Calculated properties

A neutral Se vacancy defect (VSe) in Na2HfSe3 [C2/m] (Se-rich) was studied in r2SCAN+rVV10, where its defect formation enthalpy ΔHf equals 4.5 eV.